First-principles data

Within HSE06, YScW10 (C2/m, monoclinic) is found to have a volume of 16.7 A^3/atom.